Calculated properties

crystal	symmetry	case	functional	remark	dNN(Au–N) at q = +3 [angstrom]	dNN(Au–N) at q = +2 [angstrom]	dNN(Au–N) at q = +1 [angstrom]	dNN(Au–N) at q = -1 [angstrom]
BN	F-43m	Au interstitial	DD-RSH-CAM	the guest may have taken a host atom's site	1.93	1.92	1.95	1.93